crystal; symmetry; case; method; remark; result; measured
tetragonal TiNbO4; I-4m2, tetragonal; (100) surface, 7.8 Å thin film; LDA; -; work function φ 4.2 eV; -
Ba2SrZr2SnO9; Cmmm; -; GGA-PBE; -; theoretical energy band gap 3.7 eV; -
Al2O3; R-3; N substituting for O, 1 in 24; GGA-PBE; -; "theoretical width of the largest electronic gap close to EF 3.913 eV; theoretical HOMO-LUMO energy gap ΔEHL 1.188 eV"; undoped Al2O3 (α (sapphire), R-3c): band gap = 8.8 eV
D019 Mg3Sn; -; (0001) surface, 7.7 Å thin film; LDA; -; E_surf 0.6 J m-2; -
Zr2Ti2S5Se3; -; nanosheet; HSE06; -; electron affinity 5.4 eV; -
Pb2STe; R-3m; (11-20) surface, 6.7 Å film; r²SCAN; doubtful: the gap is so narrow that the bands may be crossed or inverted; theoretical lowest direct bandgap 0.396 eV; -
ilmenite-type ZnSnO3; -; (0001) surface, 4.7 Å thin film; PBEsol+D3(BJ); -; electron affinity 3.9 eV; -
hexagonal Pd6Ge2Si; P-62m, hexagonal; (10-10) surface, 17.4 Å thin film; MACE-MPA-0 (machine-learned potential); -; E_surf 1.2 J m-2; -
cubic Be4SeS3; P-43m, cubic; -; HSE06; -; theoretical energy band gap 3.6 eV; -
orthorhombic RhWO2S2; Cmmm, orthorhombic; (010) surface, 8.0 Å thin film; GGA-PBEsol; -; E_surf 0.7 J m-2; -
BiSbSTe2; -; neutral S vacancy (next to 2 Bi and 4 Sb) in a sheet, supercell of 20 atoms; HSE06; -; electron affinity 3.9 eV; -
orthorhombic KLiAu2S2; Amm2, orthorhombic; (010) surface, 14.7 Å thin film; HSE06@PBE; doubtful: the cells may differ in a second way, such as a distortion that only some of them made, so their differences needn't come from the stated change; theoretical energy band gap 2.5 eV; -
cubic HfSiO4; F-43m, cubic; (110) surface, 8.8 Å thin film; LDA; -; E_vac − E_VBM 6.2 eV; -
trigonal PbCdSSe; P3m1, trigonal; -; r²SCAN; -; effective mass of electrons 0.28 m0; -
monoclinic TaSn3Se8; P2/m, monoclinic; neutral Sn interstitial, supercell of 24 atoms; PBE+D3(BJ); -; density of states within about 0.4 eV of the Fermi energy 0.310 states/eV per atom; -
defect chalcopyrite HgIn2Te4; I-4, tetragonal; neutral Ne at an interstitial site, 35 atoms per supercell, pure elements as reference; PET-OMat-S+D3(BJ) (machine-learned potential); -; energy of formation 1.0 eV; -
Pt; -; -; EAM (force field); -; incompressibility 237 GPa; bulk modulus = 276 GPa (fcc)
tetragonal BaFe2As2; -; (101) surface, 7.5 Å thin film; GGA-PBEsol; doubtful: a missing or small moment may come from starting with too little spin, or none; density of states within about 0.2 eV of the Fermi energy 1.307 states/eV per atom; -
orthorhombic TaNbAsP; Imm2, orthorhombic; -; rev-vdW-DF2; -; density of states within about 0.4 eV of the Fermi energy 0.234 states/eV per atom; -
Al5BN6; R3; Si substituting for B, 1 in 4; LDA; doubtful: it includes the strain energy of another functional's geometry; substitutional energy 1.5 eV; -
CaMgSi; -; thin (010)-oriented layer, with a thickness of about 9 Å; GGA-PBE; -; E_vac − E_VBM 3.4 eV; -
spinel CdCr2Se4; Fd-3m; Ti substituting for Cr, 12.5% Ti; r²SCAN; -; "cell length a 10.84 angstrom; average distance from the dopant site to its 6 nearest neighbors 2.607 angstrom; change in average atomic volume 0.889 %"; -
monoclinic AlGa7As4Sb4; Pm, monoclinic; -; SCAN; doubtful: it includes the strain energy of another functional's geometry; energy of mixing ΔE_mix (reference states: Ga2AsSb and Al2AsSb, both in space group R3m) -5.074 meV per atom; -
orthorhombic InGaAsP; Pmm2, orthorhombic; neutral Ga antisite on the As site (next to 4 Ga), 24 atoms per supercell, pure elements as reference; PET-OMat-S (machine-learned potential); -; energy of formation 1.9 eV; -